Simulation summary

We ran MACE-MPA-0 (machine-learned potential) on Al4GeO8 [C2/m] (remark: without LO-TO splitting) and found that its highest-frequency Γ mode without LO–TO splitting is 835 1/cm.
We ran PET-OMat-S (machine-learned potential) on Ru2GeSi [P2_1] (remark: without LO-TO splitting) and found that its highest-frequency Γ mode without LO–TO splitting is 409 1/cm.
When InBiSe3 [C2/m] is calculated with DFT-LDA (remark: without LO-TO splitting), the highest-frequency Γ mode without LO–TO splitting is 194 1/cm.
When Ga3Al2AsSb4 [Cm] is calculated with SevenNet-0 (machine-learned potential) (remark: without LO-TO splitting), the highest-frequency Γ mode without LO–TO splitting is 294 1/cm.
When Cd4MgSSe4 [Imm2] is calculated with PET-OMAD-S (machine-learned potential) (remark: without LO-TO splitting), the highest-frequency Γ mode without LO–TO splitting is 324 1/cm.
When ZnHgCd3Te5 [Cm] is calculated with PET-OMAD-S+D3(BJ) (machine-learned potential) (remark: without LO-TO splitting), the highest-frequency Γ mode without LO–TO splitting is 189 1/cm.
When PtZrS2Se2 [Pm] is calculated with PBE+D3(BJ) (remark: without LO-TO splitting), the highest-frequency Γ mode without LO–TO splitting is 392 1/cm.
When TiHf2C3 [I4/mmm] is calculated with SevenNet-0 (machine-learned potential) (remark: without LO-TO splitting), the highest-frequency Γ mode without LO–TO splitting is 668 1/cm.
We ran PET-OMat-S (machine-learned potential) on W3V2Ta [Cmmm] (remark: without LO-TO splitting) and found that its highest-frequency Γ mode without LO–TO splitting is 253 1/cm.
When Cd5S4Te [R3m] is calculated with MACE-MPA-0 (machine-learned potential) (remark: without LO-TO splitting), the highest-frequency Γ mode without LO–TO splitting is 267 1/cm.
We ran PBE+D3(BJ) on Sb2STe2 [R3m] (remark: without LO-TO splitting) and found that its highest-frequency Γ mode without LO–TO splitting is 210 1/cm.
We ran DFT (PBEsol) on TiZrSi2 [Pmn2_1] (remark: without LO-TO splitting) and found that its highest-frequency Γ mode without LO–TO splitting is 435 1/cm.
When Zn2PBr [P3m1] is calculated with SevenNet-l3i5+D3(BJ) (machine-learned potential) (remark: without LO-TO splitting), the highest-frequency Γ mode without LO–TO splitting is 348 1/cm.
When Ga2In3As3Sb2 [R3m] is calculated with PET-OMat-S+D3(BJ) (machine-learned potential) (remark: without LO-TO splitting), the highest-frequency Γ mode without LO–TO splitting is 243 1/cm.
When Al4As3F3 [Cm] is calculated with PET-MAD-S 1.6 (machine-learned potential) (remark: without LO-TO splitting), the highest-frequency Γ mode without LO–TO splitting is 688 1/cm.
We ran PET-OMat-S (machine-learned potential) on NiPt2Co [Pmmm] (remark: without LO-TO splitting) and found that its highest-frequency Γ mode without LO–TO splitting is 225 1/cm.